Computed values

DFT (r2SCAN) gives LaAuIn3 (space group No. 107) a Fermi-level DOS including spin-orbit effects of 0.27 per eV per atom. DFT (r2SCAN) gives Cu7Ag (space group No. 12) an elastic stiffness C46 of -0.5 GPa. r2SCAN+U gives iron(III) oxyfluoride (space group No. 92) a formation energy of -2.09 eV atom⁻¹. DFT (r2SCAN) predicts that Ta4Ru5Zn (space group No. 123) has a d ln M/d ln V of 3.75 and a K of 243 GPa. DFT (r2SCAN) predicts that Y8P3NTe4 (space group No. 166) has an interband contribution to ε_2 at 3 eV of 6.3 and an interband contribution to ε_2 at 5 eV of 9.9. DFT (r2SCAN) predicts that Li3CaFeN3 (space group No. 148) has a shortest Fe–N bond length of 1.76 Å, a shortest Li–N bond length of 1.98 Å and a shortest Ca–N bond length of 2.50 Å. DFT (r2SCAN) predicts that ordered In0.3Ga0.7 (space group No. 12) has a Bader volume averaged over In sites of 24.3 Å³ and a Bader volume averaged over Ga sites of 19.8 Å³. DFT (r2SCAN) gives PrSc(BO3)2 (space group No. 148) an effective hole mass parallel to the ab plane of 1.7 m_e and a c-axis hole effective mass of 2.5 m_e. DFT (r2SCAN) predicts that Y3Ir2AuZn3 (space group No. 189) has a modulus of elasticity in shear of 39.3 GPa, a tensile modulus of 105 GPa, a Poisson ratio (ν) of 0.34, a crystal density of 9.93 g/cm³, a K of 109 GPa and a Ranganathan–Ostoja-Starzewski anisotropy index of 0.21. DFT (r2SCAN) gives NiRhZnGa (space group No. 47) a density of states at the Fermi energy of 0.24 per eV per atom. r2SCAN+rVV10 gives SrLaI4 (space group No. 15) a wavelength of the dip in reflectivity of 480 nm and a R_min at the reflectivity dip of 11 %. r2SCAN + SOC predicts that CsSrGaSe3 (space group No. 63) has a r2SCAN+SOC band gap of 1.56 eV. r2SCAN+rVV10 gives K4Ag2AsP (space group Amm2) a mean net atomic charge of K from Bader analysis of 0.74 e, a mean net atomic charge of Ag from Bader analysis of -0.24 e, a mean net atomic charge of As from Bader analysis of -1.24 e and a mean net atomic charge of P from Bader analysis of -1.26 e. DFT (r2SCAN) gives Ca4MgAu5 (space group P4/mmm) a real dielectric function ε_1(633 nm) of -6.5 and an ε″(633 nm) of 10. hybrid DFT (HSE06) gives LiTl2Cr3F12 (space group No. 5) a theoretical smallest direct gap of 4.96 eV and a theoretical E_g (with SOC) of 4.94 eV. r2SCAN+rVV10 predicts that CuAsCl (space group No. 166) has a per-atom electron population of the occupied Cu(3d) states of 9.7, a copper 3d band centre (filled states only, valence band top at zero) of -1.83 eV, a per-atom electron population of the occupied As(4s) states of 1.7, an arsenic 4s band centre (filled states only, valence band top at zero) of -11.79 eV, a per-atom electron population of the occupied As(4p) states of 3.3 and a per-atom electron population of the occupied Cl(3p) states of 5.6.